First-principles data

When Fe4 Ni3 Pt3 V2 [I4/mmm] is calculated with r²SCAN (remark: doubtful: it includes the strain energy of another functional's geometry), the energy of mixing from VFe2Pt3 and VFe2Ni3 in the P4/mmm structure is -18.95 meV/atom.